Simulation summary

When silicon-site hafnium paired with oxygen-site fluorine in alpha-quartz silicon(IV) oxide (spin state with total moment 0 μB for defect charge +1 and 1 μB for defect charge 0, metastable form of the defect at charge +1) is calculated with DFT-r2SCAN (remark: it has rearranged away from the named sites; one charge is never the lowest (negative U); the carrier changes its orbital on the way; one vibration describes it poorly; such barriers missed their lab check, and real ones can be far lower), the classical barrier for hole capture at charge state 0 (configuration-coordinate diagram) is 0.18 eV.
We ran DFT-HSE06 on an interstitial carbon atom paired with substitutional tellurium in elemental silicon (Si) (overall spin moment 0 μB when the defect charge is +2, 1 μB when it is +1) (remark: the carrier changes its orbital on the way; such barriers missed their lab check, and real ones can be far lower) and found that its classical barrier for hole capture at charge state +1 (configuration-coordinate diagram) is 0.24 eV.
When an interstitial fluorine atom paired with carbon-site chlorine in 4H-carborundum (at a hexagonal (h) C lattice site, total spin moment 0 μB in the 0 charge state and 1 μB in the -1 charge state, a metastable rather than ground state in the 0 charge state) is calculated with HISS (remark: a lower electronic state was found; such barriers missed their lab check, and real ones can be far lower), the electron capture barrier E_b (classical, CCD, initial charge state q = 0) is 0.02 eV and the Marcus-theory energy barrier to electron capture, initial charge 0 is 0.02 eV.
We ran DD-r²SCAN on an interstitial hydrogen atom paired with hafnium-site titanium in monoclinic hafnium(IV) oxide (P2₁/c, No. 14) (spin state with total moment 0 μB for defect charge -1 and 1 μB for defect charge -2, metastable form of the defect at charge -1) (remark: one charge is never the lowest (negative U); the pair isn't bound at some charges; such barriers missed their lab check, and real ones can be far lower) and found that its electron capture barrier E_b (classical, CCD, initial charge state q = -1) is 0.33 eV and its Marcus-theory energy barrier to electron capture, initial charge -1 is 0.36 eV.
When titanium-site molybdenum in rutile titanium(IV) oxide (overall spin moment 1 μB when the defect charge is +1, 2 μB when it is 0) is calculated with DFT-HSE06 (remark: depends on the cell's size; the host also self-traps holes; such barriers missed their lab check, and real ones can be far lower), the classical barrier for hole capture at charge state 0 (configuration-coordinate diagram) is 1.23 eV and the E_b (Marcus), hole capture, q = 0 is 0.76 eV.
We ran HISS on nitrogen-site arsenic paired with nitrogen-site arsenic in gallium mononitride (GaN) (overall spin moment 0 μB when the defect charge is +2, 1 μB when it is +1) (remark: such barriers missed their lab check, and real ones can be far lower) and found that its electron capture barrier E_b (classical, CCD, initial charge state q = +2) is 0.74 eV, its Marcus-theory energy barrier to electron capture, initial charge +2 is 0.63 eV, its classical barrier for hole capture at charge state +1 (configuration-coordinate diagram) is 0.10 eV and its E_b (Marcus), hole capture, q = +1 is 0.03 eV.